When an In dopant on a Cd site (In_Cd) in trigonal cadmium aluminum tin oxide CdAl₂SnO₆ (P-3m1) (1/4 substitution) is calculated with DFT (r2SCAN), the cell length a is 3.220 Å, the unit cell dimension c is 12.61 Å, the doped-site bond distance d_avg, averaged over the 6 nearest neighbours is 2.164 Å and the relative change in volume per atom is -3.908 %.